Simulation summary

Q: What does PBEsol give for a (10-11) slab of rhombohedral Ir<sub>4</sub>Rh (R-3m) (4.7-Å-thick slab)?
A: The theoretical band gap is 0.00 eV.

Q: What does HSE06 give for the (10-10) surface of Sc3Cu4Si2 (P-62m) (21.9 Å film)?
A: The N(E) within ~0.2 eV of E<sub>F</sub> is 0.357 states/eV per atom.

Q: What does r²SCAN give for monoclinic CdSn<sub>5</sub>Se<sub>6</sub> (C2/m)?
A: The theoretical min. direct gap is 0.293 eV.

Q: What does r²SCAN give for a (111) slab of cubic YGa<sub>3</sub> (Pm-3m) (7.3-Å-thick slab)?
A: The mean distance to the closest neighbouring atom is 2.880 Å, the slab thickness between the outermost nuclei is 5.011 Å and the shortest interatomic distance is 2.773 Å.

Task: estimate the SCAN+rVV10 result for an iridium-for-tantalum substitution (Ir<sub>Ta</sub>) in orthorhombic Ta<sub>2</sub>O<sub>5</sub> (Cmmm) (substituted fraction x = 1/8).
Answer: net spin magnetization integrated over the cell 2 μ_B

Task: estimate the r²SCAN+rVV10 result for a lead-for-lithium substitution (Pb<sub>Li</sub>) (site 1 of 2) in Föppl-structure LiO (substituted fraction x = 1/36).
Answer: net spin magnetization integrated over the cell 1 μ_B and largest single-site spin moment (m<sub>max</sub>) 0.085 μ_B

Task: estimate the PET-OMat-S (machine-learned potential) result for a cadmium-for-copper substitution (Cd<sub>Cu</sub>) (site 3 of 3) in triclinic Cu<sub>5</sub>Si<sub>2</sub>S<sub>7</sub> (P1) (substituted fraction x = 1/10).
Answer: substitutional energy -0.49 eV

Q: What does PBEsol give for tetragonal TaV<sub>2</sub>Co<sub>5</sub> (I4/mmm)?
A: The N(E) within ~0.2 eV of E<sub>F</sub> is 1.023 states/eV per atom, the isotropic shear modulus μ (Hill approximation) is 112.9 GPa, the VRH-averaged elastic modulus E is 295.8 GPa, the single-crystal elastic constant C11 is 345.5 GPa, the single-crystal elastic constant C12 is 225.5 GPa and the single-crystal elastic constant C13 is 202.6 GPa.

Q: What does PBEsol give for a (001) slab of monoclinic PtPd<sub>6</sub>Au<sub>2</sub> (C2/m) (15.8-Å-thick slab)?
A: The surface energy σ is 1.77 J/m^2.

Q: What does HSE06 give for a (110) slab of tetragonal Hf<sub>5</sub>Co<sub>4</sub>Pd (P4/mmm) (8.8-Å-thick slab)?
A: The theoretical band gap is 0.00 eV.

Task: estimate the GFN1-xTB (tight binding) result for monoclinic ordered In<sub>0.2</sub>Al<sub>0.4</sub>Ga<sub>0.4</sub>P<sub>0.6</sub>As<sub>0.4</sub> (Cm).
Answer: mixing enthalpy with respect to Imm2 InAl<sub>4</sub>P<sub>3</sub>As<sub>2</sub> and Imm2 InGa<sub>4</sub>P<sub>3</sub>As<sub>2</sub> -36.66 meV per atom

Q: What does PBE0 give for a hydrogen-for-oxygen substitution (H<sub>O</sub>) in rhombohedral Sr<sub>4</sub>IrO<sub>6</sub> (R-3c) (substituted fraction x = 1/24)?
A: The theoretical energy of the lowest unoccupied state relative to the highest occupied state is 2.115 eV, the net spin magnetization integrated over the cell is 3 μ_B and the largest single-site spin moment (m<sub>max</sub>) is 0.582 μ_B.